Calculated properties

crystal  space group  system  method  remark  result
short-circuited ZrN(111)/Pca2_1-HfO2(001)/ZrN(111) heterostructure with each electrode terminated by its Zr plane  -  abrupt-interface monodomain model, film of 8 cation planes numbered in the direction P points, ZrN (rock salt) epitaxially strained to the film, P vs. cubic fluorite  r²SCAN+rVV10  not checked against measurements; the electrode is strained by up to 6.9%  electronic density of states D(E_F) in cation layer 7 0.041 per eV per cation; electronic density of states D(E_F) in cation layer 8 0.23 per eV per cation
silicon nitride wet-etch step in which aqueous F⁻ with NH4⁺ breaks the Si-N bond of the model cluster Si(OH)3-N(SiH3)2  -  extra explicit H2O: 3, etchant: 1 mol/L, preassociated, mechanism: associative  ωB97M-V/C-PCM//B3LYP-D4  this method missed its lab check; the change with temperature is unreliable; ωB97M-V's Si-N barriers are far below those from measured etch rates  log10 of the reaction rate per bond in 1/s from the Eyring equation at 80 °C with the preassociated etchant complex at 1 M 3.2
bare (110) face of NiAl  -  P atom (bonded to 3 Cl, and to Ni of the surface) of intact adsorbed PCl3, areal coverage of 1.08 per square nanometer  PBEsol ΔSCF on r²SCAN+rVV10 geometries  its lab check passed, but had no case like this; at best metastable, as a reacted form is lower  Fermi-referenced P 2p3/2 XPS binding energy calibrated to a single measured peak 132.05 eV
CH3C(C)CHCCH2 adsorbed on Ru(0001)  -  -  rev-vdW-DF2  -  q_Bader(ads) -0.90 e; adsorption-induced work function change at a coverage of one adsorbate per 1.02 nm² -0.66 eV; maximum harmonic vibrational wavenumber of the adsorbate 3025 cm^-1
α-quartz silica  -  complex of H in an interstitial position and a Si vacancy, charge 0, spin 1/2, about C1 symmetry, nucleus: H with 1 O at 0.96 Å, part of the defect, 2.45 Å from the atom with the most spin  r²SCAN on HSE06 geometries  -  ¹H Fermi contact coupling 0.26 MHz; electron–nuclear dipolar coupling A_dip of ¹H (A∥ = A_iso + 2A_dip) 4.78 MHz; ∫(ρ↑ − ρ↓) dV over the atom's Voronoi cell 0.000 electrons
Si(100)-(2×1)-H with singly H-terminated dimer atoms  -  reaction Si-H* + AlEt3 → Si-AlEt2* + C2H6 (ligand exchange on a hydrogen-ended surface), 1.18 nm² surface cell  r²SCAN+rVV10  -  change in activation energy on including ZPE, with the adsorbed state as the initial state -0.01 eV; zero-point energy correction to the transition-state energy relative to the separated reactants 0.01 eV; ZPE(adsorbed state before reaction) − ZPE(separated reactants) 0.02 eV; zero-point energy correction to the reaction energy from the separated reactants to the separated products 0.09 eV
diamond-cubic Ge  Fd-3m  P on Ge's site next to P on Ge's site, in its lowest form at each charge  HSE  the pair may not be bound; a charge isn't stable at this strain  change in defect formation energy at +2% biaxial strain in the (001) plane, most favorable orientation, charge state +2, Fermi level at the VBM 411 meV
ScSi (scandium monosilicide)  Cmcm  (100) slab, axes: 4.0 × 9.9 × 3.7 Å  optB88-vdW//rev-vdW-DF2  not checked against measurements  surface energy per unit area 1.96 J m⁻²